Computed values

1. MgZr2Fe in P4/mmm: r²SCAN + spin-orbit coupling orbital moments (spins along c, Zr) -0.024 μB, orbital moments (spins along a, Zr) -0.022 μB, orbital moments (spins along a, Fe) 0.038 μB